Calculated properties

When an O atom (bonded to 1 Ga and 3 Zn; 3.24 Å from the defect) at interstitial H (charge -1; as a hydroxyl; nearest metals Ga at 2.3 Å, Zn at 2.4 Å, Ga at 2.6 Å, Ga at 2.7 Å and Zn at 2.8 Å) in amorphous gallium zinc oxide with an atomic Ga:Zn ratio of 1:2 is calculated with r2SCAN (remark: not checked against measurements; a learned potential made the glass; it may ionize in a larger cell; metals trap two of the electrons, and in HSE06 such forms are almost never as stable as charge +1; without the cell's charged background, about 0.2 eV higher per unit of positive charge; with the core hole its sign may differ), the initial-state O 1s binding-energy shift (relative to its element's mean in the defect-free film) is 0.22 eV and the initial-state O 1s binding-energy shift (relative to the same atom without the defect) is 0.00 eV.